Computed values

Within DFT-r2SCAN, the (210) surface plane of Ba2CdNbO6 in Fm-3m, No. 225 is found to have a work function of 5.21 eV.
Within r2SCAN+rVV10, from the Fermi surface, Rb6Ba2Pd in P-3m1, No. 164 is found to have a direction-averaged plasma frequency of 3.17 eV.
alpha-BeH2 in Ibam, No. 72 was studied in DFT-r2SCAN, where its lattice thermal conductivity along the a axis at 300 K from the Boltzmann transport equation with r2SCAN equals 15.25 W/(m·K), its BTE-calculated b-direction phonon thermal conductivity κph at 300 K in r2SCAN equals 11.18 W/(m·K), its κL,c(300 K) from DFT (r2SCAN) + phonon BTE equals 16.98 W/(m·K), its thermal-conductivity-weighted median phonon mean free path at 300 K from r2SCAN BTE calculations equals 26.7 nm, its isotropic average of the lattice thermal conductivity tensor at 300 K without isotopic disorder (phonon Boltzmann equation, r2SCAN meta-GGA) equals 14.47 W/(m·K) and its τ_4ph⁻¹/τ_tot⁻¹ for heat-carrying modes (r2SCAN-BTE, T = 300 K) equals 36.5 %.
Within DFT-r2SCAN, HfZrC2 in R-3m, No. 166 is found to have a bulk elastic modulus of 238 GPa.
Within r2SCAN+rVV10, LiGa2AsTe2 in Cmc21, No. 36 is found to have a calculated minimum direct band gap of 0.90 eV.
Within r2SCAN, of the electrons alone, at long wavelengths, BaMgO2 in P3121, No. 152 is found to have a birefringence of 0.021 and an optical refractive index of 1.844.
AgIr3O8 in C2/m, No. 12 was studied in linear response in r2SCAN, where its λep (r2SCAN) equals 0.27.
Within r2SCAN+rVV10, In4Te2S in Pnnm, No. 58 is found to have a mean atomic volume of 30.2 A^3/atom.